Relaxed structures from a DFT study of an In vacancy near the interface of HfO2 on In-terminated InAs(001)

They can include metastable forms and reference structures, such as a clean host or a free molecule. Learned potentials proposed many of the starting structures, and made any amorphous part.

A periodic cell (As80H4Hf84In95O190, charge +2, net moment 1 μB), relaxed in HSE06:
453
Lattice="12.2171 12.2171 0 -12.2171 12.2171 0 -0.5656 0.4822 28.2393" pbc="T T T"
O -11.362 12.969 0.036
O 0.883 12.923 0.051
In -0.23 2.731 0.202
In -0.201 15.006 0.244
In -6.331 15.53 0.212
In 5.894 15.48 0.206
In -3.691 6.874 0.408
In -2.924 11.908 0.448
In -3.641 19.112 0.431
In 9.304 11.892 0.451
In 2.853 12.348 0.706
In -9.352 12.397 0.711
In 2.687 6.587 0.783
In 2.724 18.758 0.774
As -1.639 8.005 1.585
As -1.574 20.171 1.618
As 1.211 4.619 1.708
As -4.877 4.891 1.744
As 1.198 16.854 1.738
As -4.877 10.822 1.78
As 7.367 10.793 1.806
As -1.857 13.851 1.848
As -4.909 17.149 1.772
As -7.708 8.032 1.868
As 4.528 8.009 1.883
As 10.371 13.826 1.871
As 4.551 13.893 1.938
As -7.669 13.968 1.968
As 1.339 22.946 2.014
As 1.222 10.702 2.054
In -0.691 5.968 2.884
In -0.324 18.452 3.221
In 2.856 3.261 3.34
In -3.262 9.315 3.273
In 9.035 9.283 3.259
In 3.113 9.602 3.339
In -3.378 15.526 3.275
In 2.886 15.465 3.26
In 8.829 15.481 3.277
In 12.002 12.331 3.363
In -6.265 12.354 3.438
In -0.263 12.406 3.412
In 6.005 12.361 3.435
In 5.858 18.559 3.379
In 5.855 6.354 3.464
In 2.889 21.505 3.506
As 1.357 1.673 4.828
As 1.352 13.94 4.824
As -1.773 16.941 4.828
As 1.274 19.902 4.833
As -1.799 4.723 4.865
As -4.759 7.822 4.86
As 7.513 7.811 4.875
As 10.454 10.834 4.881
As -1.8 10.85 4.862
As 7.455 13.947 4.929
As -4.786 13.963 4.895
As 4.329 17.002 4.856
As 4.267 4.848 5.029
As -7.79 10.848 4.967
As 4.481 10.92 5.071
In -0.136 9.276 6.228
In -0.107 3.248 6.318
In -0.193 21.497 6.347
In -3.285 6.306 6.403
As 2.797 6.376 6.362
In 5.982 9.253 6.448
In -9.362 12.379 6.406
In -3.272 12.393 6.422
In 8.993 12.383 6.422
In 2.816 12.456 6.438
In -6.327 15.444 6.448
In -0.189 15.443 6.354
In 5.865 15.486 6.382
In -3.234 18.469 6.401
In 2.799 18.471 6.425
In -6.262 9.316 6.451
As -1.668 7.799 7.848
As -1.642 1.726 7.877
As 1.469 4.855 7.855
As 4.342 7.634 7.871
As 1.354 10.785 7.851
As -7.853 13.905 7.937
As -1.674 13.881 7.889
As 4.354 13.968 7.937
As -4.777 16.969 7.924
As 7.403 16.998 7.908
As -1.71 19.995 7.912
As 4.378 19.994 7.907
As 1.354 23.011 7.881
As -4.725 10.823 7.979
As 7.475 10.824 7.978
As 1.275 16.969 7.96
In -3.214 3.257 9.342
In -0.166 6.351 9.446
In 2.858 9.272 9.418
In -6.326 12.345 9.426
In -0.184 12.29 9.391
In 5.875 12.381 9.397
In -3.195 15.437 9.373
In -0.175 24.535 9.383
In 2.902 3.251 9.466
In -3.183 9.25 9.48
In 2.822 15.473 9.483
In -6.306 18.426 9.499
In -0.212 18.527 9.509
In 5.876 18.503 9.475
In -3.2 21.479 9.498
In 2.882 21.512 9.458
As -4.753 13.918 10.821
As 7.466 13.934 10.799
As -1.752 4.81 10.912
As 4.43 10.771 10.922
As -10.924 13.912 10.879
As 1.282 13.868 10.908
As -4.785 7.77 11.019
As 1.346 7.832 11.044
As -1.558 10.69 10.981
As -7.791 10.795 10.976
As -1.795 17.007 10.973
As 4.306 17.047 11.017
As -4.801 19.986 11.019
As 1.335 20.051 11.044
As -1.562 22.934 10.972
As 4.32 4.815 11.051
In -3.254 12.253 12.194
In 8.957 12.271 12.185
In -6.209 15.495 12.345
In 5.991 15.512 12.313
In -0.273 3.207 12.371
In 2.833 12.317 12.356
In -9.388 12.356 12.366
In -0.274 15.408 12.389
In -3.263 6.275 12.583
In -6.251 9.323 12.599
In 5.957 9.328 12.589
In -3.29 18.488 12.61
In 2.795 18.559 12.648
In 2.796 6.343 12.663
In -0.017 9.343 12.769
In -0.018 21.567 12.758
As 4.496 13.866 13.646
As -7.724 13.878 13.675
As -1.981 13.904 13.731
As 10.24 13.919 13.719
As -4.498 10.793 13.928
As 7.715 10.799 13.914
As 1.25 4.599 14.015
As 1.254 16.815 14.015
As -4.863 16.902 14.134
As 7.361 16.901 14.104
As -1.633 7.658 14.17
As -7.912 7.946 14.182
As 4.305 7.954 14.183
As 1.514 11.041 14.228
As -10.709 11.054 14.219
As -1.637 19.878 14.165
In -6.216 12.35 15.124
In 5.998 12.352 15.117
In -9.124 15.385 15.231
In 3.097 15.372 15.215
In -0.395 0.428 15.299
In -0.392 12.64 15.307
In -0.685 5.545 15.516
In -3.674 14.939 15.498
In 8.542 14.948 15.49
In -0.686 17.759 15.512
In -6.617 18.301 15.491
In 5.606 18.293 15.481
In -2.806 9.459 15.689
In -2.808 21.678 15.682
In -8.979 9.723 15.944
In 3.236 9.726 15.951
O -1.142 10.798 16.035
O -1.147 23.02 16.03
O -2.12 4.136 16.111
O 3.922 4.905 16.057
O -2.118 16.348 16.112
O 3.937 17.102 16.052
O -7.073 10.82 16.224
O 5.144 10.821 16.222
O -5.53 13.909 16.433
O 6.681 13.91 16.427
O -9.515 13.943 16.596
O 2.71 13.94 16.593
O -0.155 1.973 16.789
O -0.149 14.191 16.791
H -3.995 9.308 16.923
H 8.216 9.315 16.912
O -2.801 13.934 17.189
O 9.41 13.938 17.182
O 1.576 9.277 17.309
O 1.577 21.494 17.302
O 5.629 6.333 17.634
O -1.309 8.355 17.581
O 5.631 18.543 17.628
O -1.309 20.572 17.578
O -0.428 5.377 17.684
O -3.775 6.544 17.655
Hf -0.269 10.114 17.736
O -0.427 17.592 17.683
O -3.775 18.76 17.654
Hf -0.269 22.331 17.729
Hf -1.505 3.23 17.82
O -8.086 9.059 17.805
O 4.13 9.061 17.808
Hf -1.502 15.446 17.823
Hf -10.766 13.909 18.025
Hf 1.459 13.914 18.023
Hf 3.872 5.303 18.068
Hf 3.874 17.512 18.06
Hf -6.538 10.369 18.18
Hf 5.681 10.37 18.179
O -11.425 11.945 18.302
O 0.793 11.948 18.305
Hf -6.371 14.041 18.269
Hf 5.847 14.037 18.265
O -7.514 15.589 18.308
O 4.704 15.584 18.312
O 2.286 3.932 18.55
Hf -1.975 6.725 18.502
O -4.68 11.398 18.522
O 7.537 11.4 18.518
O -7.3 12.296 18.493
O 4.915 12.294 18.494
O 2.287 16.143 18.547
Hf -1.973 18.941 18.499
O -2.098 10.901 18.61
O 10.118 10.9 18.603
O 2.297 6.549 18.689
O 2.3 18.761 18.682
Hf -3.138 12.719 18.798
Hf 9.081 12.718 18.791
Hf -5.132 6.814 18.986
O -5.304 8.889 18.987
O 6.916 8.891 18.985
Hf -5.129 19.032 18.989
O -2.47 4.59 19.139
Hf 2.58 8.687 19.083
O -2.47 16.807 19.139
Hf 2.581 20.902 19.077
O 0.112 3.094 19.196
O 0.113 15.312 19.2
O -4.658 14.253 19.26
O 7.559 14.251 19.257
Hf 0.777 5.168 19.434
Hf 0.778 17.384 19.432
O -2.184 2.125 19.638
O -2.185 14.342 19.643
O 0.467 9.619 19.675
Hf -3.579 9.969 19.72
Hf 8.64 9.969 19.718
O -9.607 13.531 19.672
O 2.609 13.529 19.676
O 0.467 21.832 19.669
O -9.315 10.599 19.755
O 2.903 10.6 19.761
O -3.198 7.785 19.864
O -3.197 20.001 19.862
O 4.358 5.138 20.042
O -0.463 6.86 19.976
O 4.358 17.354 20.038
O -0.462 19.074 19.973
O -4.973 5.088 20.083
O -4.973 17.306 20.084
O -7.888 7.93 20.191
O 4.328 7.932 20.194
O -6.877 10.467 20.241
O 5.342 10.466 20.24
Hf -8.73 15.449 20.218
Hf 3.489 15.449 20.219
Hf -3.748 15.727 20.314
Hf 8.469 15.724 20.311
Hf -11 11.495 20.398
Hf 1.218 11.502 20.397
O -7.159 14.119 20.419
O 5.059 14.117 20.421
Hf -7.981 12.139 20.453
Hf 4.237 12.137 20.456
O -0.485 12.529 20.594
O 11.735 12.53 20.589
O -3.215 11.852 20.736
O 9.006 11.851 20.728
O 2.142 4.909 20.986
O 2.142 17.121 20.985
Hf -0.684 2.381 21.102
O 1.83 7.86 21.106
Hf -0.686 14.599 21.106
O 1.83 20.074 21.099
O -2.002 9.539 21.238
O -2.001 21.755 21.235
Hf -0.065 8.419 21.262
Hf -0.065 20.635 21.259
O -0.293 4.541 21.395
Hf 3.457 6.519 21.416
O -0.293 16.757 21.4
Hf 3.456 18.736 21.411
O -5.344 7.318 21.475
Hf -6.611 8.916 21.5
Hf 5.609 8.916 21.501
O -5.343 19.535 21.474
O -4.552 9.775 21.699
O 7.668 9.776 21.698
O 1.211 2.529 21.844
O -9.578 12.179 21.816
O 2.639 12.181 21.821
O 1.209 14.743 21.849
O -6.424 12.357 21.911
O 5.794 12.355 21.913
O -2.499 3.247 21.981
Hf -3.35 7.967 22.012
O -5.249 15.518 22.026
O -2.5 15.465 21.986
O 6.968 15.515 22.023
Hf -3.348 20.184 22.012
O -3.344 5.869 22.056
Hf -1.656 11.516 22.084
Hf 10.563 11.515 22.08
O -3.342 18.086 22.055
O 0.39 10.452 22.172
O 0.388 22.666 22.168
Hf -5.32 5.317 22.318
O -8.493 15.124 22.265
O 3.723 15.121 22.268
Hf -5.317 17.535 22.324
O -7.222 17.838 22.516
O 4.993 17.838 22.517
Hf -6.709 14.191 22.592
Hf 5.51 14.19 22.59
O -1.056 1.175 22.706
O -1.365 7.459 22.657
O -1.062 13.393 22.71
O -1.364 19.676 22.654
Hf -1.66 5.103 22.807
O -7.999 8.065 22.782
O 4.221 8.064 22.786
Hf -1.662 17.319 22.812
Hf 1.415 4.468 22.876
Hf 1.411 16.684 22.877
O -6.642 10.111 23.237
O 5.576 10.11 23.236
Hf -5.082 11.416 23.165
Hf 7.139 11.414 23.168
Hf -9.896 13.676 23.214
Hf 2.32 13.678 23.217
O 2.727 5.889 23.31
O 2.721 18.108 23.305
O -3.195 12.248 23.425
O 9.022 12.253 23.412
O 0.079 5.632 23.829
O 0.077 17.846 23.833
O -3.616 8.073 23.98
Hf -2.402 14.17 23.981
Hf 9.819 14.168 23.975
O -3.618 20.287 23.978
O -1.15 3.524 24.133
O -1.383 10.626 24.053
O -8.14 13.283 24.103
O -5.521 13.296 24.089
O 4.076 13.278 24.107
O 6.694 13.291 24.088
O -1.152 15.738 24.14
O -1.385 22.843 24.051
O 1.886 3.168 24.32
O -5.346 5.349 24.34
O 1.878 15.384 24.326
O -5.356 17.576 24.346
Hf 4.521 6.159 24.424
Hf 0.716 10.602 24.362
O -11.199 12.649 24.354
O 1.018 12.649 24.361
Hf 4.507 18.381 24.422
Hf 0.713 22.817 24.37
Hf -7.967 9.265 24.558
Hf 4.258 9.262 24.559
O -2.391 5.75 24.689
O 0.379 8.6 24.709
O -9.485 10.588 24.713
O 2.734 10.583 24.715
O -2.394 17.969 24.689
O 0.378 20.816 24.71
Hf -1.633 7.843 24.802
Hf -1.629 20.059 24.801
O 8.378 15.242 24.906
O -3.842 15.252 24.909
O -4.478 10.541 24.973
O 7.744 10.542 24.974
O -6.467 7.829 25.061
O 5.753 7.833 25.069
O 3.187 7.656 25.276
O 3.18 19.877 25.267
O -8.087 16.778 25.428
O 4.124 16.78 25.425
O -1.594 13.168 25.525
O 10.623 13.171 25.522
Hf -2.624 11.211 25.649
Hf -0.636 4.824 25.709
Hf -4.748 8.585 25.718
Hf 7.48 8.583 25.724
Hf 9.602 11.206 25.657
Hf -0.641 17.038 25.716
Hf -3.975 4.881 25.867
Hf -3.971 17.106 25.882
O -2.523 9.143 26.047
Hf -8.316 12.263 26
Hf 3.896 12.264 25.991
Hf 6.995 14.04 25.956
Hf -5.225 14.052 25.957
O -2.53 21.353 26.044
Hf 1.343 7.384 26.099
O -7.203 10.445 26.068
O 5.025 10.455 26.06
Hf 1.338 19.6 26.11
O 1.371 5.358 26.183
O -0.687 6.833 26.245
O 1.363 17.565 26.191
O -0.69 19.047 26.242
Hf 2.534 3.685 26.284
O 0.219 11.122 26.322
Hf -11.886 13.228 26.281
Hf 0.329 13.235 26.288
Hf 2.535 15.904 26.288
O 0.215 23.342 26.323
O -9.802 13.67 26.519
O 2.416 13.665 26.514
O 0.264 3.14 26.567
O -4.145 6.757 26.628
O 0.252 15.346 26.593
O -4.148 18.976 26.648
O -4.006 12.719 26.657
O 8.213 12.713 26.666
O -6.946 13.483 26.687
O 5.274 13.468 26.694
O -2.179 4.344 26.976
O -5.323 15.871 26.987
O 6.896 15.859 26.974
O -2.186 16.574 26.978
H 2.874 18.933 27.432
H 2.868 6.726 27.463
O -5.329 8.903 27.662
O 6.902 8.913 27.67
O -2.142 11.178 27.681
O 10.082 11.175 27.678
O 0.98 8.468 27.757
O 0.989 20.675 27.759
O -8.707 11.531 27.883
O 3.495 11.491 27.875
O -8.847 16.283 27.989
O 3.383 16.264 27.991
In -0.406 10.041 28.127
In -7.059 10.125 28.219
In 5.203 10.158 28.201
In -0.394 22.261 28.183

A periodic cell (As80H4Hf84In95O190, charge +1), relaxed in HSE06:
453
Lattice="12.2171 12.2171 0 -12.2171 12.2171 0 -0.5656 0.4822 28.2393" pbc="T T T"
O -11.353 12.958 0.039
O 0.943 12.915 0.068
In -0.229 2.741 0.217
In 5.897 15.412 0.235
In -6.324 15.517 0.23
In -0.142 14.964 0.273
In -3.635 6.858 0.418
In -3.65 19.096 0.438
In -2.904 11.885 0.459
In 9.276 11.852 0.474
In -9.355 12.362 0.715
In 2.715 6.529 0.777
In 2.862 12.26 0.811
In 2.736 18.744 0.776
As -1.587 7.941 1.633
As 1.17 4.608 1.689
As 7.334 17.085 1.724
As -1.598 20.157 1.651
As 7.337 10.75 1.827
As -4.856 10.802 1.797
As 1.23 16.828 1.753
As -4.906 17.133 1.796
As -7.702 8.023 1.871
As 4.496 8.016 1.878
As -1.82 13.814 1.868
As 10.356 13.799 1.853
As 4.58 13.799 2.016
As -7.669 13.931 1.954
As 1.329 22.916 2.012
As 1.31 10.614 2.121
In -0.388 6.138 3.176
In -0.313 18.432 3.216
In 2.801 3.217 3.254
In 8.972 9.24 3.306
In -3.217 9.277 3.263
In 11.973 12.294 3.348
In 2.908 15.413 3.275
In 8.795 15.442 3.253
In -3.357 15.503 3.273
In -6.256 12.343 3.438
In -0.208 12.326 3.396
In 5.867 18.535 3.369
In 5.826 6.37 3.451
In 2.89 21.492 3.508
In 2.944 9.227 3.611
In 5.936 12.182 3.569
As 1.321 1.647 4.796
As -1.852 4.688 4.806
As 1.383 13.873 4.839
As -1.739 16.908 4.823
As 1.274 19.892 4.836
As 4.141 4.84 4.924
As 1.299 7.508 4.864
As -4.76 7.813 4.851
As -1.767 10.81 4.89
As 10.434 10.804 4.88
As 7.427 13.885 4.916
As -4.799 13.974 4.901
As 4.339 16.981 4.859
As 7.434 7.803 4.954
As -7.797 10.849 4.965
As 4.505 10.607 5.224
In -0.237 3.173 6.249
In -0.215 9.203 6.341
In -0.155 15.407 6.346
In -3.315 6.242 6.367
As 2.786 6.306 6.438
In -6.266 9.308 6.437
In -9.378 12.394 6.387
In -3.27 12.386 6.407
In 2.906 12.353 6.382
In 8.969 12.353 6.417
In 5.868 15.441 6.373
In -6.378 15.516 6.4
In -3.238 18.434 6.357
In 2.807 18.458 6.416
In -0.206 21.484 6.351
In 5.953 8.955 6.889
As 1.31 4.788 7.745
As 1.315 10.8 7.837
As -1.68 1.684 7.886
As -1.781 7.769 7.888
As -1.713 13.916 7.882
As 4.341 13.936 7.927
As -7.884 13.956 7.903
As 7.378 16.974 7.912
As -4.861 17.059 7.904
As -1.737 19.992 7.905
As 4.371 19.997 7.904
As 1.352 23.015 7.869
As -4.756 10.846 7.969
As 7.513 10.818 8.013
As 1.277 16.963 7.955
In 5.868 6.766 9.079
In -3.22 3.251 9.339
In -3.263 15.507 9.334
In 2.895 3.369 9.406
In -0.208 6.318 9.391
In -12.357 12.349 9.378
In -0.236 12.326 9.39
In -6.356 12.398 9.391
In 5.92 12.404 9.369
In -9.337 9.312 9.451
In -3.245 9.275 9.496
In 2.822 15.462 9.467
In -0.217 18.543 9.486
In 5.862 18.499 9.465
In -3.144 21.526 9.544
In 2.642 9.577 9.71
As 1.328 1.765 10.845
As 4.398 5.088 10.774
As 7.471 13.945 10.823
As -4.787 13.971 10.795
As -1.766 4.813 10.916
As 1.271 13.872 10.903
As -1.807 17.023 10.949
As -4.818 7.774 11.029
As 1.29 7.803 11.042
As -1.599 10.714 10.983
As -7.8 10.832 10.96
As 4.494 10.841 10.992
As 4.296 17.041 11.014
As -4.773 20.019 11.003
As 1.337 20.059 11.037
As -1.499 22.975 11
In -3.291 12.306 12.18
In 8.981 12.285 12.191
In -6.251 15.672 12.193
In 5.993 15.529 12.317
In -0.261 3.224 12.363
In -9.375 12.42 12.351
In 2.826 12.372 12.397
In -0.293 15.424 12.37
In -3.276 6.286 12.578
In 2.861 6.345 12.592
In -6.278 9.349 12.59
In 6.015 9.313 12.62
In -3.287 18.51 12.591
In 2.79 18.565 12.64
In -0.061 9.363 12.777
In 0.015 21.585 12.768
As -7.699 13.992 13.592
As -1.99 13.923 13.728
As 4.505 13.895 13.675
As 10.256 13.941 13.722
As -4.528 10.835 13.912
As 7.739 10.826 13.933
As 1.271 4.639 13.982
As 1.241 16.822 14.005
As -4.881 16.927 14.096
As 7.357 16.917 14.114
As -1.653 7.67 14.173
As -7.923 7.962 14.18
As 4.308 7.967 14.173
As 1.502 11.047 14.227
As -10.681 11.094 14.212
As -1.626 19.893 14.158
In -6.249 12.412 15.092
In 6.005 12.36 15.13
In -9.122 15.409 15.212
In 3.081 15.393 15.227
In -0.383 0.441 15.297
In -0.405 12.653 15.306
In -0.667 5.558 15.513
In -3.691 14.962 15.488
In 8.549 14.963 15.49
In -0.696 17.77 15.507
In -6.616 18.315 15.49
In 5.599 18.312 15.485
In -2.83 9.501 15.661
In -2.791 21.682 15.69
In -8.975 9.755 15.94
In 3.236 9.729 15.952
O -1.152 10.808 16.032
O -1.129 23.029 16.025
O -2.104 4.148 16.105
O 3.923 4.919 16.06
O -2.135 16.362 16.111
O 3.928 17.122 16.054
O 5.143 10.826 16.222
O -7.08 10.871 16.21
O -5.545 13.939 16.424
O 6.685 13.92 16.435
O 2.69 13.947 16.589
O -9.508 13.963 16.576
O -0.145 1.983 16.788
O -0.161 14.195 16.791
H -4.006 9.312 16.901
H 8.225 9.316 16.912
O -2.814 13.946 17.183
O 9.415 13.95 17.178
O 1.576 9.282 17.305
O 1.585 21.506 17.297
O 5.633 6.339 17.635
O -1.304 8.355 17.581
O 5.628 18.555 17.631
O -1.304 20.581 17.575
O -0.421 5.383 17.681
O -3.778 6.546 17.658
Hf -0.275 10.113 17.733
O -0.43 17.595 17.678
O -3.773 18.765 17.654
Hf -0.261 22.342 17.728
Hf -1.497 3.237 17.818
O -8.078 9.08 17.795
O 4.13 9.064 17.807
Hf -1.51 15.455 17.821
Hf -10.751 13.924 18.018
Hf 1.448 13.915 18.028
Hf 3.874 5.309 18.07
Hf 3.873 17.52 18.065
Hf -6.531 10.389 18.168
Hf 5.681 10.374 18.182
O -11.415 11.956 18.299
O 0.788 11.951 18.305
Hf 5.848 14.043 18.273
Hf -6.367 14.052 18.272
O -7.511 15.597 18.313
O 4.703 15.589 18.309
O 2.289 3.935 18.549
Hf -1.975 6.729 18.501
O -4.676 11.411 18.515
O 7.538 11.404 18.513
O -7.297 12.308 18.494
O 4.916 12.299 18.494
O 2.286 16.152 18.547
Hf -1.97 18.949 18.496
O -2.099 10.902 18.606
O 10.121 10.905 18.592
O 2.298 6.553 18.688
O 2.301 18.771 18.681
Hf -3.132 12.726 18.796
Hf 9.083 12.723 18.787
Hf -5.133 6.822 18.99
O -5.298 8.901 18.975
O 6.916 8.895 18.987
Hf -5.125 19.035 18.992
O -2.465 4.594 19.136
Hf 2.579 8.691 19.084
O -2.469 16.814 19.139
Hf 2.589 20.911 19.072
O 0.117 3.098 19.194
O 0.111 15.317 19.196
O -4.654 14.258 19.262
O 7.563 14.254 19.259
Hf 0.777 5.171 19.437
Hf 0.778 17.387 19.433
O -2.179 2.129 19.633
O -2.182 14.349 19.638
O 0.465 9.617 19.671
Hf -3.58 9.975 19.724
Hf 8.644 9.973 19.715
O -9.597 13.539 19.667
O 2.612 13.539 19.671
O 0.473 21.838 19.666
O -9.309 10.605 19.755
O 2.899 10.605 19.757
O -3.199 7.79 19.862
O -3.195 20.004 19.86
O 4.359 5.144 20.045
O -0.464 6.86 19.976
O 4.36 17.36 20.04
O -0.459 19.08 19.968
O -4.972 5.09 20.078
O -4.974 17.308 20.083
O -7.886 7.937 20.184
O 4.327 7.937 20.193
O -6.869 10.474 20.231
O 5.339 10.47 20.24
Hf -8.726 15.454 20.224
Hf 3.489 15.451 20.221
Hf -3.746 15.733 20.318
Hf 8.471 15.729 20.311
Hf -10.996 11.499 20.397
Hf 1.213 11.497 20.404
O -7.154 14.124 20.422
O 5.06 14.12 20.42
Hf -7.975 12.144 20.455
Hf 4.234 12.142 20.457
O -0.484 12.532 20.594
O 11.738 12.53 20.585
O -3.21 11.856 20.732
O 9.014 11.853 20.715
O 2.143 4.911 20.986
O 2.143 17.126 20.984
Hf -0.681 2.38 21.101
O 1.829 7.863 21.104
Hf -0.686 14.602 21.108
O 1.834 20.08 21.097
O -2.004 9.54 21.238
O -1.997 21.757 21.228
Hf -0.067 8.421 21.265
Hf -0.061 20.64 21.258
O -0.291 4.54 21.392
Hf 3.458 6.525 21.418
O -0.291 16.762 21.398
Hf 3.458 18.742 21.412
O -5.347 7.32 21.467
Hf -6.609 8.923 21.498
Hf 5.611 8.919 21.501
O -5.341 19.537 21.473
O -4.552 9.777 21.699
O 7.671 9.779 21.695
O 1.216 2.527 21.841
O -9.576 12.184 21.813
O 2.635 12.186 21.817
O -6.422 12.359 21.916
O 5.794 12.354 21.912
O 1.207 14.743 21.854
O -2.497 3.246 21.976
Hf -3.352 7.967 22.013
O -5.249 15.52 22.029
O -2.496 15.472 21.981
O 6.967 15.516 22.023
Hf -3.346 20.186 22.012
O -3.346 5.867 22.051
Hf -1.656 11.516 22.089
Hf 10.565 11.516 22.079
O -3.34 18.087 22.052
O 0.385 10.447 22.169
O 0.391 22.665 22.166
Hf -5.321 5.315 22.321
O -8.491 15.124 22.268
O 3.724 15.122 22.265
Hf -5.315 17.536 22.333
O -7.221 17.842 22.517
O 4.993 17.841 22.517
Hf -6.708 14.191 22.6
Hf 5.507 14.186 22.597
O -1.049 1.173 22.704
O -1.367 7.456 22.653
O -1.07 13.395 22.706
O -1.36 19.676 22.651
Hf -1.663 5.1 22.806
O -7.999 8.07 22.776
O 4.222 8.066 22.782
Hf -1.663 17.315 22.814
Hf 1.415 4.467 22.876
Hf 1.411 16.687 22.877
O -6.644 10.112 23.237
O 5.579 10.107 23.238
Hf -5.083 11.417 23.183
Hf 7.138 11.413 23.177
Hf -9.898 13.673 23.22
Hf 2.315 13.675 23.23
O 2.724 5.891 23.308
O 2.722 18.111 23.304
O -3.195 12.247 23.426
O 9.02 12.258 23.391
O 0.077 5.627 23.827
O 0.076 17.843 23.839
O -3.62 8.067 23.978
Hf -2.386 14.155 24.009
Hf 9.823 14.16 23.975
O -3.616 20.281 23.977
O -1.387 22.844 24.047
O -1.149 3.518 24.126
O -1.383 10.621 24.058
O -8.142 13.278 24.103
O -5.525 13.288 24.098
O 4.084 13.276 24.094
O 6.693 13.282 24.095
O -1.147 15.732 24.139
O 1.883 3.164 24.318
O -5.351 5.34 24.341
O 0.998 12.638 24.348
O 1.881 15.39 24.321
O -5.353 17.566 24.348
Hf 4.515 6.157 24.427
Hf 0.716 10.594 24.379
O -11.199 12.641 24.358
Hf 4.509 18.375 24.427
Hf 0.708 22.81 24.378
Hf -7.965 9.258 24.561
Hf 4.258 9.261 24.564
O -2.394 5.742 24.683
O 0.376 8.588 24.707
O -9.486 10.581 24.72
O 2.737 10.586 24.711
O -2.395 17.96 24.688
O 0.377 20.807 24.714
Hf -1.634 7.833 24.803
Hf -1.628 20.045 24.801
O -3.84 15.236 24.912
O 8.378 15.23 24.904
O -4.475 10.535 24.981
O 7.754 10.536 24.975
O -6.467 7.822 25.061
O 5.755 7.825 25.066
O 3.185 7.656 25.272
O 3.18 19.87 25.268
O -8.093 16.77 25.417
O 4.119 16.783 25.438
O -1.579 13.152 25.54
O 10.619 13.161 25.523
Hf -0.639 4.813 25.708
Hf -4.745 8.575 25.729
Hf 7.479 8.574 25.73
Hf -2.614 11.196 25.667
Hf 9.61 11.196 25.674
Hf -0.645 17.021 25.726
Hf -3.976 4.868 25.876
Hf -3.965 17.092 25.892
O -2.531 9.127 26.048
Hf -8.316 12.25 26.002
Hf 3.904 12.262 26.002
Hf -5.218 14.039 25.97
Hf 7.006 14.028 25.964
O -2.523 21.34 26.044
Hf 1.339 7.374 26.106
O -7.195 10.433 26.068
O 5.026 10.44 26.069
Hf 1.337 19.581 26.112
O 1.366 5.344 26.181
O -0.69 6.82 26.243
O 1.36 17.548 26.205
O -0.69 19.033 26.245
Hf 2.534 3.677 26.285
O 0.234 11.102 26.337
Hf -11.888 13.224 26.29
Hf 0.357 13.207 26.31
Hf 2.537 15.882 26.29
O 0.194 23.329 26.323
O 2.421 13.662 26.444
O -9.802 13.658 26.512
O 0.256 3.125 26.563
O -4.14 6.746 26.629
O 0.251 15.326 26.597
O -4.148 18.965 26.649
O -3.995 12.706 26.668
O 8.213 12.691 26.678
O -6.94 13.463 26.688
O 5.277 13.475 26.701
O -2.186 4.333 26.966
O 6.904 15.841 26.982
O -5.32 15.857 26.993
O -2.192 16.562 26.974
H 2.873 6.709 27.437
H 2.882 18.912 27.432
O -5.311 8.888 27.673
O 6.902 8.899 27.669
O -2.119 11.164 27.688
O 10.071 11.15 27.693
O 0.987 8.443 27.761
O 0.986 20.651 27.762
O -8.705 11.509 27.879
O 3.49 11.494 27.867
O 3.389 16.173 28.005
O -8.834 16.276 27.981
In -0.391 10.021 28.196
In -7.042 10.113 28.224
In 5.171 10.114 28.219
In -0.408 22.232 28.189
